Simulation summary

## CN adsorbed on Al/Co-terminated CoAl(110) precovered with 4.4 N per nm², 0.91 nm² cell
optB88-vdW//rev-vdW-DF2 results
remark: the same calculation in rev-vdW-DF2 missed its lab check on clean surfaces
formation energy (against CH4(g), NH3(g) and H2(g)): 1.82 eV
change in adsorption energy from the clean surface (positive if weaker): 0.24 eV

## Si(SiH3)(OH)2-SiH3 (Si cluster model), second transition state of Si-Si bond hydrolysis in water, 2 further explicit waters, in pure water, direct path with no adduct; at this point: H transfer
B3LYP-D4/C-PCM results
Si-Si distance (bond to the leaving group): 4.064 Å
magnitude of the imaginary frequency: 942 cm-1